{"compound": "NaMgBi", "space_group": "R-3m", "method": "r²SCAN+rVV10", "remark": "doubtful: it includes the strain energy of another functional's geometry", "E_form [eV atom⁻¹]": -0.46}
{"compound": "AlGa3TiO8", "space_group": "Cm", "method": "DFT (PBEsol)", "E_form [eV atom⁻¹]": -2.42}